{"compound": "Ga6AsSb5", "space_group": "C222", "method": "r2SCAN meta-GGA", "remark": "doubtful", "computed E_gap [eV]": 0.36}
{"compound": "TiFeIrZn", "space_group": "F-43m", "system": "spins up-up-down-down", "method": "DFT (PBEsol)", "computed E_gap [eV]": 0.00}
{"compound": "PdPt2NiGe2", "space_group": "P3m1", "system": "at 1.5 GPa", "method": "HSE06 hybrid DFT", "computed E_gap [eV]": 0.00}
{"compound": "MgNiPt3S5O3", "space_group": "Cm, No. 8", "method": "r2SCAN meta-GGA", "computed E_gap [eV]": 0.00}
{"compound": "Pb4CdS5", "space_group": "R-3m, No. 166", "method": "HSE06 hybrid DFT", "computed E_gap [eV]": 1.05}
{"compound": "antiperovskite FeCo3N", "method": "HSE12", "computed E_gap [eV]": 0.00}
{"compound": "RbCdBiBr6", "space_group": "P312, No. 149", "method": "DD-RSH-CAM", "computed E_gap [eV]": 5.52}
{"compound": "InGa3S4", "space_group": "R3m", "system": "at 8 GPa", "method": "r2SCAN+D4", "computed E_gap [eV]": 1.27}